Q: What does LDA give for trigonal GaB2P3 (P3m1, #156)?
A: The G_VRH is 87.39 GPa, the Young's modulus (Voigt–Reuss–Hill average) is 213.8 GPa, the elastic constant C11 is 234.5 GPa, the elastic constant C12 is 59.06 GPa, the elastic constant C13 is 65.52 GPa and the elastic constant C33 is 325.2 GPa.

Task: estimate the MACE-MPA-0 (machine-learned potential) result for trigonal ZrSiC2 (P3m1, #156).
Answer: G_VRH 28.33 GPa, Young's modulus (Voigt–Reuss–Hill average) 79.81 GPa, elastic constant C11 205.1 GPa, elastic constant C12 112.5 GPa, elastic constant C13 109.1 GPa and elastic constant C33 240.9 GPa

Q: What does PBEsol give for Sc3InC (Pm-3m) (on the lattice of Ti3InC)?
A: The G_VRH is 136.2 GPa, the Young's modulus (Voigt–Reuss–Hill average) is 340.0 GPa, the elastic constant C11 is 445.5 GPa, the elastic constant C12 is 114.9 GPa, the elastic constant C44 is 119.6 GPa and the ν_H is 0.248.

Task: estimate the PET-OMat-S (machine-learned potential) result for cubic SnCuAg (F-43m, #216).
Answer: G_VRH 19.96 GPa, Young's modulus (Voigt–Reuss–Hill average) 55.18 GPa, elastic constant C11 102.3 GPa, elastic constant C12 65.66 GPa, elastic constant C44 21.13 GPa and ν_H 0.382

Q: What does PET-OMAD-S (machine-learned potential) give for hexagonal AgScO2 (P6_3/mmc, #194)?
A: The G_VRH is 26.57 GPa, the Young's modulus (Voigt–Reuss–Hill average) is 74.75 GPa, the elastic constant C11 is 201.6 GPa, the elastic constant C12 is 72.92 GPa, the elastic constant C13 is 86.59 GPa and the elastic constant C33 is 348.1 GPa.

Q: What does PBEsol give for ScInYN3 (P3m1)?
A: The G_VRH is 105.1 GPa, the Young's modulus (Voigt–Reuss–Hill average) is 265.1 GPa, the elastic constant C11 is 353.7 GPa, the elastic constant C12 is 112.4 GPa and the elastic constant C13 is 97.62 GPa.

Q: What does PET-OMAD-S (machine-learned potential) give for tetragonal In3NAs2 (I-4m2, #119)?
A: The G_VRH is 28.61 GPa, the Young's modulus (Voigt–Reuss–Hill average) is 75.72 GPa, the elastic constant C11 is 123.3 GPa, the elastic constant C12 is 37.89 GPa, the elastic constant C13 is 58.38 GPa and the elastic constant C33 is 88.48 GPa.

Task: estimate the PET-OMAD-S (machine-learned potential) result for cubic InTi3Ge (Pm-3m, #221).
Answer: G_VRH 27.98 GPa, Young's modulus (Voigt–Reuss–Hill average) 76.55 GPa, elastic constant C11 232.7 GPa, elastic constant C12 28.39 GPa, elastic constant C44 6.88 GPa and ν_H 0.368

Task: estimate the SevenNet-0 (machine-learned potential) result for rhombohedral Hf2CO (R3m, #160) (remark: doubtful: it relaxed to a cell whose proportions differ from the given one's by over 8%).
Answer: G_VRH 31.40 GPa, Young's modulus (Voigt–Reuss–Hill average) 88.82 GPa, elastic constant C11 237.1 GPa, elastic constant C12 191.3 GPa, elastic constant C13 127.5 GPa and elastic constant C33 212.2 GPa

Task: estimate the PBEsol result for rhombohedral TiSiC2 (R3m, #160) (+0.75% biaxial strain in the (0001) plane).
Answer: G_VRH 68.20 GPa, Young's modulus (Voigt–Reuss–Hill average) 181.8 GPa, elastic constant C11 335.8 GPa, elastic constant C12 104.1 GPa and elastic constant C13 98.96 GPa

Task: estimate the PET-OMAD-S (machine-learned potential) result for cubic ordered Mg0.75Cd0.25Ag (Im-3m, #229).
Answer: G_VRH 24.64 GPa, Young's modulus (Voigt–Reuss–Hill average) 66.45 GPa, ω_max(Γ) of the simulation cell 252.1 cm^-1, ΔH_mix relative to MgAg (Pm-3m) and CdAg (Pm-3m) -4.950 meV/atom and ν_H 0.348

Task: estimate the PET-OMAD-S (machine-learned potential) result for tetragonal Rh2IrTa (P4/mmm, #123).
Answer: G_VRH 171.5 GPa, Young's modulus (Voigt–Reuss–Hill average) 427.5 GPa, elastic constant C11 449.7 GPa, elastic constant C12 200.6 GPa, elastic constant C13 191.9 GPa and elastic constant C33 459.5 GPa